Crystal	System	Method	Remark	Result
bare (100) face of TiN	reaction MoO2Cl2 → MoO2Cl* + Cl* at a full inhibitor layer of butanal (bound by butanal → C4H7O* + ½ H2; 5.6 per nm²), 1.78 nm² supercell, gas pressure 10 Pa	transition-state theory on rev-vdW-DF2//r²SCAN+rVV10	not checked against measurements; from a constrained structure, not a true saddle; its electronic state is in doubt; the product can fall back, so it assumes a further step that takes 1 s; the top may be a constrained point on the way into the layer; with estimated vibrations	log10 of the net rate per site in s⁻¹, ignoring competing reactions (250 °C) -9.7; log10 of the net rate per site in s⁻¹, ignoring competing reactions (400 °C) -10.7; log10 of the net rate per site in s⁻¹, ignoring competing reactions (550 °C) -11.3
amorphous SiO2 with 4.1 OH per 100 Å² of surface	reaction C3H9OSi* + H* → C3H10OSi at a full inhibitor layer of (diethylamino)trimethylsilane (bound by SiMe3(NEt2) + H* → SiC3H9* + C4H11N; 2.8 per nm²), A = 1.45 nm² per cell	transition-state theory on HSE06-D3(BJ)//r²SCAN+rVV10	r2SCAN+rVV10 missed its lab check on layers' densities and losses; a lower path may exist; an unconfirmed saddle; one patch of a glass that a learned potential made; the loss may only thin the layer; the slab has a lower form; with estimated vibrations	log10 of the net rate per site in s⁻¹, ignoring competing reactions (150 °C) -7.2; log10 of the net rate per site in s⁻¹, ignoring competing reactions (250 °C) -2.5; log10 of the net rate per site in s⁻¹, ignoring competing reactions (350 °C) 0.2; log10 of the net rate per site in s⁻¹, ignoring competing reactions (450 °C) 2.1
amorphous Al2O3 with 7.2 OH per nm²	reaction [C4H12NSi]* + Mo(CO)6 → [C4H12NSi]Mo(CO)5* + CO at a full inhibitor layer of bis(dimethylamino)dimethylsilane (bound by SiMe2(NMe2)2 + H* → SiC4H12N* + C2H7N; 1.8 per nm²), 1.11 nm² cell, gas at 10 Pa	transition-state theory on HSE06-D3(BJ)//r²SCAN+rVV10	not checked against measurements; an unconfirmed saddle; one patch of a glass that a learned potential made; the slab has a lower form; with estimated vibrations	log10 of the net rate per site in s⁻¹, ignoring competing reactions (150 °C) -18.0; log10 of the net rate per site in s⁻¹, ignoring competing reactions (250 °C) -14.7; log10 of the net rate per site in s⁻¹, ignoring competing reactions (350 °C) -12.5
bare Ru(0001) surface	reaction Hf(OtBu)4 → C16H35HfO4* + H* (by C-H scission; Hf(OtBu)4 = tetrakis(tert-butoxo)hafnium) at a full inhibitor layer of acetic acid (bound by AcOH → C2H3O2* + ½ H2; 7.6 per nm²), 1.57 nm² supercell, gas pressure 10 Pa	transition-state theory on r²SCAN+rVV10	not checked against measurements; from a constrained structure, not a true saddle; the final products' energy is unknown; the inhibitors move aside, over an unknown barrier; with estimated vibrations	log10 of the net rate per site in s⁻¹, ignoring competing reactions (150 °C) -49.3; log10 of the net rate per site in s⁻¹, ignoring competing reactions (250 °C) -41.0; log10 of the net rate per site in s⁻¹, ignoring competing reactions (350 °C) -35.3
bare W(110) surface	reaction MoO2Cl2 → MoOCl2* + O* at a full inhibitor layer of butylphosphonic acid (bound by BuPO3H2 → PC4H10O3* + ½ H2; 5.4 per nm²), 1.48 nm² supercell, gas pressure 10 Pa	transition-state theory on rev-vdW-DF2//r²SCAN+rVV10	not checked against measurements; a higher saddle may lie on the way; from a constrained structure, not a true saddle; its electronic state is in doubt; other bonds change too; the adsorbed precursor is ionized, so this holds only at about one per cell; the inhibitors move aside, over an unknown barrier; the product can fall back, so it assumes a further step that takes 1 s; the top may be a constrained point on the way into the layer; with estimated vibrations	log10 of the net rate per site in s⁻¹, ignoring competing reactions (250 °C) -13.6; log10 of the net rate per site in s⁻¹, ignoring competing reactions (400 °C) -10.8; log10 of the net rate per site in s⁻¹, ignoring competing reactions (550 °C) -10.6
amorphous HfO2 with 6.7 OH per nm²	reaction O-H* + EtI → O-C2H5* + HI (EtI = iodoethane), 1.19 nm² cell, gas at 10 Pa	transition-state theory on optB88-vdW//r²SCAN+rVV10	r2SCAN+rVV10 missed its lab check on sticking probabilities; one patch of a glass that a learned potential made; the saddle may be that of another motion	log10 of the net rate per site in s⁻¹, ignoring competing reactions (150 °C) -3.5; log10 of the net rate per site in s⁻¹, ignoring competing reactions (250 °C) -2.9; log10 of the net rate per site in s⁻¹, ignoring competing reactions (350 °C) -2.4; log10 of the net rate per site in s⁻¹, ignoring competing reactions (450 °C) -2.1
amorphous MoO3, OH coverage 4.1 nm⁻² (native MoOx model)	reaction O-H* + Hf(MeCp)2Me(OMe) → O-Hf(MeCp)2Me* + MeOH (Hf(MeCp)2Me(OMe) = methoxo(methyl)bis(methylcyclopentadienyl)hafnium), 1.46 nm² supercell, gas pressure 10 Pa	transition-state theory on optB88-vdW//r²SCAN+rVV10	r2SCAN+rVV10 missed its lab check on sticking probabilities; a lower, reacted state exists; an electron probably moves on adsorption; an upper limit; from a constrained structure, not a true saddle; one patch of a glass that a learned potential made; with estimated vibrations	log10 of the net rate per site in s⁻¹, ignoring competing reactions (150 °C) 4.1; log10 of the net rate per site in s⁻¹, ignoring competing reactions (250 °C) 4.1; log10 of the net rate per site in s⁻¹, ignoring competing reactions (350 °C) 3.9; log10 of the net rate per site in s⁻¹, ignoring competing reactions (450 °C) 3.3
amorphous WO3 surface bearing 4.1 OH groups per square nanometer, a model of the native oxide on W metal	reaction O-H* + MoO2Br2 → O-MoOBr2(OH)*, 1.46 nm² supercell, gas pressure 10 Pa	transition-state theory on r²SCAN+rVV10	this method missed its lab check on sticking probabilities; a lower path may exist; includes a surface proton's move; one patch of a glass that a learned potential made; the product can fall back, so it assumes a further step that takes 1 s; with estimated vibrations	log10 of the net rate per site in s⁻¹, ignoring competing reactions (150 °C) -5.7; log10 of the net rate per site in s⁻¹, ignoring competing reactions (250 °C) -7.4; log10 of the net rate per site in s⁻¹, ignoring competing reactions (350 °C) -8.5; log10 of the net rate per site in s⁻¹, ignoring competing reactions (450 °C) -9.3
amorphous TiO2 with 4.1 OH per 100 Å² of surface	reaction O-[C3H9Si]* + MoCl5 → O-MoCl4* + [C3H9Si]Cl at a full inhibitor layer of (dimethylamino)trimethylsilane (bound by SiMe3(NMe2) + H* → SiC3H9* + C2H7N; 3.4 per nm²), less one molecule per cell,, 1.46 nm² supercell, gas pressure 10 Pa	transition-state theory on HSE06-D3(BJ)//r²SCAN+rVV10	not checked against measurements; from a constrained structure, not a true saddle; one patch of a glass that a learned potential made; the separated products may be too high; the true top may be higher; with estimated vibrations	log10 of the net rate per site in s⁻¹, ignoring competing reactions (250 °C) 4.1; log10 of the net rate per site in s⁻¹, ignoring competing reactions (400 °C) 4.0; log10 of the net rate per site in s⁻¹, ignoring competing reactions (550 °C) 3.6
wurtzite CoO(0001) with 5.7 bridging OH per nm² (a model of cobalt's native oxide)	reaction RuCp2 → C10H9Ru* + H* (by C-H scission, and then H2O leaves to the gas, taking the surface's OH with it; RuCp2 = bis(cyclopentadienyl)ruthenium), 1.40 nm² cell, gas at 10 Pa	transition-state theory on r²SCAN+rVV10	this method missed its lab check on sticking probabilities; a higher saddle may lie on the way; an unconfirmed saddle; an upper limit; from a constrained structure, not a true saddle	log10 of the net rate per site in s⁻¹, ignoring competing reactions (150 °C) -2.7; log10 of the net rate per site in s⁻¹, ignoring competing reactions (250 °C) -1.5; log10 of the net rate per site in s⁻¹, ignoring competing reactions (350 °C) -0.7; log10 of the net rate per site in s⁻¹, ignoring competing reactions (450 °C) -0.1
a-Si3N4 with 4.3 NH2/nm² and 4.3 NH/nm²	reaction [CO2]H* + RuO4 → [CO2]ORuO2(OH)* at a full inhibitor layer of HCOOH (bound by HCOOH + NH2* → CHO2* + NH3; 4.3 per nm²), 1.16 nm² supercell, gas pressure 10 Pa	transition-state theory on r²SCAN+rVV10	not checked against measurements; its edge-sharing tetrahedra may be unusually reactive; one patch of a glass that a learned potential made; the slab has a lower form; with estimated vibrations	log10 of the net rate per site in s⁻¹, ignoring competing reactions (150 °C) -1.8; log10 of the net rate per site in s⁻¹, ignoring competing reactions (250 °C) -1.6; log10 of the net rate per site in s⁻¹, ignoring competing reactions (350 °C) -1.3
Si(100)-(2×1), with one H on each dimer atom	reaction Si-H* + Hf(MeCp)2Me2 → Si-Me* + HfH(MeCp)2Me (Hf(MeCp)2Me2 = dimethylbis(methylcyclopentadienyl)hafnium), 1.18 nm² cell, gas at 10 Pa	transition-state theory on rev-vdW-DF2//r²SCAN+rVV10	this method missed its lab check on sticking probabilities; crowded by its periodic images; with estimated vibrations	log10 of the net rate per site in s⁻¹, ignoring competing reactions (150 °C) -9.9; log10 of the net rate per site in s⁻¹, ignoring competing reactions (250 °C) -8.4; log10 of the net rate per site in s⁻¹, ignoring competing reactions (350 °C) -7.4; log10 of the net rate per site in s⁻¹, ignoring competing reactions (450 °C) -6.7
bare Pt(111) surface	reaction MoO2Cl2 → MoO2Cl* + Cl* at a full inhibitor layer of trimethoxy(propyl)silane (bound by Si(nPr)(OMe)3 → SiC6H15O3* + ½ H2; 1.8 per nm²), 1.67 nm² supercell, gas pressure 10 Pa	transition-state theory on optB88-vdW//r²SCAN+rVV10	not checked against measurements; from a constrained structure, not a true saddle; the product can fall back, so it assumes a further step that takes 1 s; the top may be a constrained point on the way into the layer; with estimated vibrations	log10 of the net rate per site in s⁻¹, ignoring competing reactions (250 °C) -4.1; log10 of the net rate per site in s⁻¹, ignoring competing reactions (400 °C) -6.1; log10 of the net rate per site in s⁻¹, ignoring competing reactions (550 °C) -7.3
bare Cu(111) surface	reaction C6H6N* + NH3 → aniline + NH2* at a full inhibitor layer of aniline (bound by aniline → C6H6N* + ½ H2; 5.4 per nm²), 1.48 nm² supercell, gas pressure 10 Pa	transition-state theory on optB88-vdW//r²SCAN+rVV10	r2SCAN+rVV10 missed its lab check on layers' densities and losses; the loss may only thin the layer; the reference surface relaxed to a lower form	log10 of the net rate per site in s⁻¹, ignoring competing reactions (150 °C) -5.9; log10 of the net rate per site in s⁻¹, ignoring competing reactions (250 °C) -4.4; log10 of the net rate per site in s⁻¹, ignoring competing reactions (350 °C) -3.4; log10 of the net rate per site in s⁻¹, ignoring competing reactions (450 °C) -2.7
H-terminated Si0.5Ge0.5(100)-(2×1) (one H per dimer atom)	reaction Ge-H* + Ge2H6 → Ge-GeH3* + GeH4, 1.22 nm² supercell, gas pressure 10 Pa	transition-state theory on HSE06-D3(BJ)//r²SCAN+rVV10	r2SCAN+rVV10 missed its lab check on sticking probabilities; one random arrangement of the alloy; with estimated vibrations	log10 of the net rate per site in s⁻¹, ignoring competing reactions (150 °C) -20.7; log10 of the net rate per site in s⁻¹, ignoring competing reactions (250 °C) -16.6; log10 of the net rate per site in s⁻¹, ignoring competing reactions (350 °C) -13.8; log10 of the net rate per site in s⁻¹, ignoring competing reactions (450 °C) -11.8
bare Mo(110) surface	reaction [C5H14NSi]* + TaCl5 → Cl* + [C5H14NSi]TaCl4* at a full inhibitor layer of (dimethylamino)trimethylsilane (bound by SiMe3(NMe2) → SiC5H14N* + ½ H2; 2.0 per nm²), 1.54 nm² supercell, gas pressure 10 Pa	transition-state theory on rev-vdW-DF2//r²SCAN+rVV10	not checked against measurements; an upper limit; with estimated vibrations	log10 of the net rate per site in s⁻¹, ignoring competing reactions (250 °C) 4.1; log10 of the net rate per site in s⁻¹, ignoring competing reactions (400 °C) 4.0; log10 of the net rate per site in s⁻¹, ignoring competing reactions (550 °C) 1.7